Computed values

h-BN in P6$_3$/mmc, pair made of a N-on-B antisite defect and substitutional C on the B site, at the measured lattice, charge 0, spin 1/2, about C1 symmetry, nucleus: B with 3 N at 1.43 to 1.44 Å, 2.42 Å from the atom with the most spin, the higher in isotropic coupling's size of 2 such | HSE (remark: in a test radical the isotropic part was over 25% off the all-electron value) | isotropic ¹¹B hyperfine coupling constant 17.1 MHz | axial part b of the boron-11 hyperfine tensor (where A∥ = a + 2b) 2.77 MHz
3C-SiC in F$\bar{4}$3m, pair made of substitutional B on the C site and substitutional Al on the Si site, 3C polytype, charge -1, spin 1/2, about C3v symmetry, nucleus: B with 3 Si at 1.91 Å and 1 Al at 2.13 Å, part of the defect and with the most spin | HSE (remark: in a test radical the isotropic part was over 25% off the all-electron value) | isotropic ¹¹B hyperfine coupling constant 20.0 MHz | axial part b of the boron-11 hyperfine tensor (where A∥ = a + 2b) 31.4 MHz
β-Si$_3$N$_4$ in P6$_3$/m, pair made of substitutional B on the Si site and substitutional Al on the Si site, charge -1, spin 1/2, about Cs symmetry, nucleus: B with 4 N at 1.59 to 1.63 Å, part of the defect, 1.63 Å from the atom with the most spin | DD-PBE0 on HSE06 geometries | isotropic ¹¹B hyperfine coupling constant -18.6 MHz | axial part b of the boron-11 hyperfine tensor (where A∥ = a + 2b) 2.18 MHz | nuclear quadrupole coupling constant of ¹¹B 0.36 MHz | net spin within the atom's Voronoi cell -0.011 electrons